Calculated properties

Crystal  Symmetry  Case  Method  Ionization potential [eV]
Cd$_2$SeTe  R3m, #160  (11-20) surface, 6.7 Å thick film  PBE+D3  5.39